When the band of the Si-O stretch of OH bonded to Si (mixed with the motion of the slab's own bonds; bend of OH bonded to Si; the lower in wavenumber of 2 such; one mode per cell) at the reacting site after the step O-HfI3* + H2S → O-HfI2(SH)* + HI (earlier: HfI4 binds at O-H and loses I as HI) on hydroxylated (101) face of α-cristobalite SiO2 with 4.9 OH nm⁻² present as single silanols (1.6 nm² per periodic cell) is calculated with r2SCAN+rVV10 (remark: the product may have lower forms), the average bond length for the stretching mode is 1.614 Å, the Cartesian harmonic force constant k coupling the two atoms along their bond is 28.2 eV/Å² and the portion of the band attributable to the stated motion is 66 %.